Computed values

We ran r2SCAN + Landauer transport on Al at the Σ9 symmetric tilt GB in fcc Cu with boundary plane (221) and tilt axis [1-10] (substituting for Cu, 2.61 solute atoms per nm²) (remark: this method missed its lab check on pure metals' clean boundaries; the solute hardly binds there; the solute's site lies off the boundary plane; may not be converged) and found that its change in specific resistance relative to the clean grain boundary is 0.025 fΩ m², its AR is 0.274 fΩ m², its average electron reflection coefficient is 23.8 % and its ballistic Landauer conductance per unit area is 0.8680 ×10¹⁵ S/m².
We ran hybrid DFT (HSE06) on a substitutional copper impurity at the zirconium site (CuZr) in monoclinic O2Zr (space group No. 14) (in its lowest form at each charge) (remark: not checked against measurements) and found that its P_min (q = -3, E_F at VBM), lowest principal value of the elastic dipole tensor P_ij (P > 0 for expansion) is 1.7 eV, its elastic dipole tensor, middle principal component, q = -3, E_F at VBM, positive if the defect expands the lattice is 8.4 eV and its elastic dipole tensor, max. principal value (q = -3, E_F at VBM, > 0 for expansion) is 17.6 eV.
When a SrTiO3–CaTiO3 perovskite superlattice with (001) orientation (1 and 1 cation planes in turn, stress-free, space group Pmc21, pseudocubic axes a ≤ b, single domain at 0 K and fixed strain) is calculated with DFT (LDA) (remark: the same calculation in r2SCAN+rVV10 missed its lab check; the cell is polar, so this may be a frozen ferroelectric's response; omits the quantum motion that keeps real SrTiO3 non-polar), the mean out-of-plane relative permittivity over a field sweep of ±1 MV cm⁻¹ is 158, the field-induced out-of-plane polarization at 1 MV/cm is 13.93 μC/cm2 and the energy storage density (ESD) for a cross-plane field of 1 MV/cm is 5.97 J/cm³.
When a complex of boron on a lattice site and lithium at an interstitial site (B_Si–Li_i) in diamond cubic Si (space group No. 227) (charge 0) is calculated with DFT (r2SCAN) (remark: such values missed their lab check; one k-point can split like atoms by about 0.3 eV; the frozen core may make Si's shifts 10 to 20% too large), the initial-state Si 2p core-level shift (CLS) in binding energy vs. pristine bulk, mean over 3 atoms 2.1 Å from the defect centre is 0.12 eV, the initial-state Si 2p core-level shift (CLS) in binding energy vs. pristine bulk, mean over 3 atoms 3.0 Å from the defect centre is 0.18 eV, the initial-state ΔBE(Si 2p) vs. defect-free crystal (single atom at r = 3.2 Å from defect center) is 0.02 eV, the initial-state Si 2p core-level shift (CLS) in binding energy vs. pristine bulk, mean over 3 atoms 3.6 Å from the defect centre is 0.15 eV, the initial-state ΔBE(Si 2p) vs. defect-free crystal (single atom at r = 4.0 Å from defect center) is -0.03 eV and the initial-state Si 2p core-level shift (CLS) in binding energy vs. pristine bulk, mean over 3 atoms 4.7 Å from the defect centre is -0.08 eV.
When an In atom (bonded to 6 O at 2.09 to 2.41 Å) in amorphous 2:3:1 indium-gallium-zinc oxide (defect-free, quenched sample 2) is calculated with LAK on r2SCAN geometries (remark: such values missed their lab check, which had only other elements; a learned potential made the glass), the indium-115 quadrupolar coupling C_Q is -247 MHz.
When a surface O atom (bonded to H and Hf, and to Al of the adsorbate; donating an H bond to O; 0.1 Å below the adsorbate-free surface's top heavy atom) beside intact adsorbed AlMe3 on amorphous HfO2 with a surface OH density of 6.7 nm⁻² (coverage 0.84 per nm²) is calculated with r2SCAN ΔSCF on r2SCAN+rVV10 geometries (remark: its lab check passed, but had no case like this; one small patch, and a learned potential made the glass; a bond of the surface opens), the binding energy E_b of the oxygen 1s level with respect to the vacuum level of the surface without adsorbates (calibrated to one measured line) is 535.88 eV, the O 1s CLS relative to the substrate component is 1.53 eV, the initial-state contribution to the O 1s core-level shift relative to the substrate peak is 0.40 eV and the final-state component of the O 1s CLS (referenced to the substrate line) is 1.13 eV.
We ran LAK on r2SCAN geometries on a Zn atom (bonded to 3 O; to 4 O without the defect; 2.29 Å from the defect) at an O vacancy holding one H (charge +1; as H on metal; the missing O was bonded to 1 In, 1 Ga and 1 Zn; nearest metals Ga at 2.0 Å, Zn at 2.3 Å, In at 2.7 Å, Zn at 3.3 Å and Zn at 3.5 Å) in amorphous 1:3:6 indium-gallium-zinc oxide (remark: such values missed their lab check; a learned potential made the glass; includes a lasting rearrangement of the glass) and found that its C_Q(⁶⁷Zn) is 46.5 MHz.
We ran ωB97M-V/C-PCM//B3LYP-D4 with no outer waters on the aqueous equilibrium [In(NH3)4(H2O)2]³⁺ + NH3 ⇌ [In(NH3)5(H2O)]³⁺ + H2O (remark: the same calculation in ωB97M-V/SMD missed its lab check) and found that its log10 of the stability constant at 25 °C is 5.2.